According to RPBE, substitutional Ta on the Al site at the Σ5(310)[001] symmetric tilt grain boundary of CsCl-type RuAl (1.18 solute atoms per nm²) (remark: not checked against measurements; the solute's site lies off the boundary plane) has a segregation energy at the most favorable site relative to the corresponding bulk RuAl site, negative if segregating of 0.28 eV.